Q: What does PBEsol on HSE06 geometries give for vanadium (V, which isn't a vacancy) on Al's site in α-Al2O3 (space group R-3c) (charge -1, spin 3/2, about C3 symmetry, nucleus: Al with 6 O at 1.81 to 1.98 Å, 3.52 Å from the atom with the most spin, mean of 3 alike)?
A: The ²⁷Al quadrupolar coupling constant is -3.59 MHz and the local spin population from Voronoi analysis is 0.003 electrons.

Q: What does DD-PBE0 on HSE06 geometries give for the Si–Ca complex (SiAl–CaAl) in AlN (aluminum nitride) (charge +1, spin 1/2, about C1 symmetry, nucleus: Al with 4 N at 1.86 to 1.90 Å, 1.9 Å from the atom with the most spin, the higher in isotropic coupling's size of 2 such)?
A: The ²⁷Al quadrupolar coupling constant is 6.20 MHz and the local spin population from Voronoi analysis is -0.005 electrons.